First-principles data

## Ca vacancy on the Ca-terminated C15-Al₂Ca(311) surface, ideal cut, lowest-energy termination
PBEsol + transition-state theory with r²SCAN vibrations results
remark: the same calculation in r2SCAN missed its lab check on pure metals' adatoms; its lowest form is Al vacancy plus Al on Ca's site; a lower path may exist; this ideal face wouldn't be stable in equilibrium
log10 D_defect (cm²/s) at 300 °C, ∥ [01̄1]: -13.3
lg(δD) for surface mass transport parallel to [01̄1], δD in cm³/s, T = 100 °C, stoichiometric crystal: -40.2
lg(δD) for surface mass transport parallel to [01̄1], δD in cm³/s, T = 300 °C, stoichiometric crystal: -29.9
lg(δD) for surface mass transport parallel to [01̄1], δD in cm³/s, T = 400 °C, stoichiometric crystal: -27.1

## model of the nitrided Ge(001)–GeO₂ interface, O atom (bonded to 2 Ge at 1.76 to 1.79 Å with an angle of 126°; 0.3 Å into the Ge from the interface) in a stack
r²SCAN ΔSCF on HSE06 geometries results
remark: atoms' shifts narrowly missed their lab check; one small model of the interface; includes this model's interface dipole
E_B − ⟨E_B⟩ for O 1s (average taken inside the amorphous GeO₂): -0.67 eV

## In₂O₃ in the amorphous phase, O atom (of a hydroxyl; neighbours In at 2.27 Å (which has 4 O), In at 2.32 Å (5 O), In at 2.34 Å (5 O); H at 0.993 Å; 0.99 Å from the defect) at interstitial H (charge -1; as a hydroxyl; nearest metals In at 2.6 Å, In at 2.7 Å, In at 2.8 Å, In at 2.8 Å and In at 3.1 Å)
DFT (r2SCAN) results
remark: not checked against measurements; a learned potential made the glass; it may ionize in a larger cell; metals trap two of the electrons, and in HSE06 such forms are almost never as stable as charge +1; includes a lasting rearrangement of the glass; without the cell's charged background, about 0.2 eV higher per unit of positive charge; with the core hole its sign may differ
initial-state O 1s core-level binding energy shift relative to the O average in the defect-free film: 0.90 eV
initial-state O 1s core-level binding energy shift relative to the same atom in the defect-free structure: 0.68 eV

## bare amorphous InGaZnO₄ substrate, C atom (bonded to 2 H and C, and to Zn of the surface) of intact adsorbed GaEt3, coverage 0.86 per nm²
r²SCAN+rVV10 results
remark: one small patch, and a learned potential made the glass; partly dissociated, with a bond stretched by over 18%; at best metastable, as a reacted form is lower
min. C-H bond distance: 1.09 Å
longest C-H bond distance: 1.10 Å
d_C-C: 1.54 Å
carbon–zinc bond distance to the surface: 2.05 Å
height relative to the topmost heavy atom of the surface before adsorption: 0.9 Å

## diamond cubic elemental silicon in #227, Cu on a lattice site, in its lowest form at each charge
DD-r²SCAN results
remark: the spin is unsure
charge-state transition level (1-/2-) referenced to the VBM: 0.93 eV
shift per unit pressure of the (-1/-2) defect level measured from the valence band edge, E_T − E_V: 3 meV/GPa
pressure coefficient of the depth of the (-1/-2) charge transition level below the conduction band edge: -20 meV/GPa
experiment: Si (Fd-3m): defect level below the conduction band = 0.16 eV (for Cu, double acceptor, substitutional)

## clean m-HfO₂(1̄11), one impact of a neutral 25 eV Ne atom, incident along the normal, aimed at a point 0.1 Å from the highest Hf atom, on a line that passes 1.69 Å from O at the top and 0.10 Å from Hf 0.9 Å below the top, slab at 0 K, depths below the host's highest atom, negative above it
r²SCAN molecular dynamics results
remark: one trajectory, not a mean
projectile–nearest-atom separation at 0.8 fs: 3.46 Å
projectile–nearest-atom separation at 5 fs: 2.91 Å
projectile–nearest-atom separation at 9.2 fs: 2.41 Å
projectile–nearest-atom separation at 13.5 fs: 1.97 Å
projectile–nearest-atom separation at 19.2 fs: 1.32 Å
projectile–nearest-atom separation at 20 fs: 1.31 Å

## reaction CH3OH* → CH3* + OH* on Rh(111) precovered with 1.9 acac per nm², 1.57 nm² cell, acac: acetylacetonate
RPBE//rev-vdW-DF2 results
remark: not checked against measurements
ΔE_rxn (species adsorbed separately): 0.19 eV

## Al-doped antipolar orthorhombic Pbca Hf₀.₅Zr₀.₅O₂ with 6.25% Al on the cation sites and 1.56% charge-compensating O vacancies on the O sites, clamped to the polar phase's (111) plane at 0% biaxial strain, in its own lowest orientation, one quasi-random Hf15Zr15Al2O63 cell
DFT (r2SCAN) results
remark: not checked against measurements
energy referenced to the polar Pca21 film: 3.3 meV per formula unit

## α-Al2O3 in R-3c, Zr on Al's site next to interstitial H, charge -2, C3 symmetry
DFT (r2SCAN) results
H–Al bond length at the defect: 1.621 Å
net μ_spin: 2 μ_B

## cubic iridium in #225, freestanding (110) thin film (t = 1.09 nm), 8 atomic layers, with 9.5 F atoms/nm² adsorbed in an ordered layer on the top face
DFT (r2SCAN) results
remark: magnetic here, unlike the bulk, perhaps spuriously; functionals differ widely on its moments
max. site magnetic moment: 0.38 μ_B
lowest site magnetic moment (largest moment taken as positive): -0.01 μ_B
net magnetic moment per 9-atom cell (sum of atomic moments): 0.61 μ_B

## gas-phase ion-pair formation e⁻ + ZrCpF2 → ZrCpF⁺ + F⁻ + e⁻
ωB97M-V//ωB97X-D3(BJ) results
remark: not checked against measurements
0 K thermochemical limit for the reaction: 9.35 eV

## clean Cu(111), Cl atom (bonded to 3 Cu of the surface; one of 3 alike) of reacted PCl3 (split into P (on Cu) and 3 × Cl (on Cu)), coverage 1.14 per nm²
r²SCAN ΔSCF on r²SCAN+rVV10 geometries results
remark: not checked against measurements; other products may be lower
chemical shift of the chlorine 2p3/2 binding energy relative to chlorine bonded to phosphorus in PCl₃ vapour, corrected by adding the work function of the adsorbate-free surface: -3.31 eV
Cl 2p3/2 CLS in the initial-state approximation, relative to Cl bonded to P in gas-phase PCl₃, after addition of the adsorbate-free slab's work function: -0.44 eV
Cl 2p3/2 final-state shift (screening part only) vs. P-bonded Cl in PCl₃(g), after adding the adsorbate-free surface work function: -2.87 eV

## the gas-phase dissociative ionization e⁻ + CF2=CH → CF2C + H⁺ + 2 e⁻, parent molecule: 2,2-difluorovinyl radical
PBE0-D3(BJ)//ωB97X-D3(BJ) results
remark: not checked against measurements
0 K thermochemical limit for the reaction: 18.21 eV

## H atom loss from gaseous ScH₂(OH) to form ScH(OH)
ωB97M-V//ωB97X-D3(BJ) results
remark: not checked against measurements
D_0: 3.09 eV

## gaseous CH2CCHCCH, 10 Pa in 100 Pa of N2
unimolecular rate theory on r²SCAN-D4//PBE0-D3(BJ) results
remark: the same calculation in ωB97M-V missed its lab check on main-group rates; faster routes may be missing
log10 of the upper limit to the total single-step unimolecular decomposition rate in s⁻¹ at 100 °C: -26.9
log10 of the upper limit to the total single-step unimolecular decomposition rate in s⁻¹ at 200 °C: -17.7
log10 of the upper limit to the total single-step unimolecular decomposition rate in s⁻¹ at 300 °C: -11.7
log10 of the upper limit to the total single-step unimolecular decomposition rate in s⁻¹ at 400 °C: -7.5
lower bound on the temperature at which the total one-step unimolecular decomposition rate reaches 0.01 s⁻¹: 595 °C

## the gas-phase dissociation Ta(NtBu)Br2 → TaBr2 + NtBu
ωB97M-V//ωB97X-D3(BJ) results
remark: not checked against measurements; a ground state's spin is unsure
D_0: 6.17 eV

## bare Ge(100), with buckled dimers (p(2×2)), surface Ge atom (bonded to H and 3 Ge; 0.4 Å below the adsorbate-free surface's top heavy atom) beside reacted GeH4 (split into GeH3 (on Ge) and H (on Ge)), coverage 0.78 per nm²
r²SCAN on r²SCAN+rVV10 geometries results
remark: other products may be lower
Bader effective charge of germanium in the ground state: 0.24 e
final-state partial charge on Ge from Bader analysis, including the charge of the core hole: -0.03 e

## the gas-phase dissociative ionization e⁻ + SiMe2(OSiMe3)2 → (CH3)2SiOSi(CH3)2OSi(CH3)3⁺ + CH3 + 2 e⁻, parent molecule: octamethyltrisiloxane
B2GP-PLYP-D3(BJ)//ωB97X-D3(BJ) results
remark: not checked against measurements
0 K thermochemical limit for the reaction: 9.48 eV

## MoOI₄ adsorbed on the Si-terminated (101̄1) surface of hexagonal MoSi₂
rev-vdW-DF2 results
remark: this method missed its lab check
E_ads (negative if bound): -3.99 eV
E_f (vs. Mo(s), HI(g), H₂O(g), H₂(g)): -4.96 eV

## gas-phase EI fragmentation pathway CuCl(OH) + e⁻ → Cu(OH) + Cl⁺ + 2e⁻
r²SCAN-D4//ωB97X-D3(BJ) results
remark: not checked against measurements; the double hybrid and the other functionals disagree
0 K thermochemical limit for the reaction: 16.68 eV

## CHCHCH/CoSi₂(111) (Si-terminated, Si precoverage 16.1 nm⁻²), 1.12 nm² cell
r²SCAN+rVV10//rev-vdW-DF2 results
remark: the same calculation in rev-vdW-DF2 missed its lab check on clean surfaces
formation energy w.r.t. CH₄(g) + H₂(g): 3.97 eV
shift in adsorption energy vs. the clean surface (positive if weaker): 0.54 eV

## cyclo[C(C)CCHCHCH](a) → CCHCHCHCC(a) step on a NiAl(110) slab with mixed Al–Ni termination
optB88-vdW//rev-vdW-DF2 results
remark: the same calculation in rev-vdW-DF2 missed its lab check
E_a from the adsorbed reactant: 0.57 eV

## hexagonal Al₃Hf₃C₅ in #194, r2SCAN structure
r²SCAN + SOC + Boltzmann transport with a constant mean free path results
remark: not checked against measurements
orbital MR (B ⊥ I, Bλ = 100 T nm, three-axis average): 5.2 %
orbital MR (B ⊥ I, Bλ = 1000 T nm, three-axis average): 130 %
longitudinal orbital MR (three-axis average, field × mean free path = 100 T nm): 0.030 %
longitudinal orbital MR (three-axis average, field × mean free path = 1000 T nm): 0.87 %

## amorphous Ga-Zn mixed oxide with a molar Ga-to-Zn ratio of 5:1, Ga atom (bonded to 4 O; 3.45 Å from the defect) at an O vacancy (charge +2; the missing O was bonded to 3 Ga and 1 Zn; nearest metals Ga at 1.9 Å, Zn at 2.4 Å, Ga at 2.4 Å, Ga at 2.5 Å and Ga at 3.2 Å)
DFT (r2SCAN) results
remark: not checked against measurements; a learned potential made the glass; without the cell's charged background, about 0.2 eV higher per unit of positive charge; with the core hole its sign may differ
initial-state Ga 1s core-level binding energy shift relative to the Ga average in the defect-free film: 0.28 eV
initial-state Ga 1s core-level binding energy shift relative to the same atom in the defect-free structure: 0.89 eV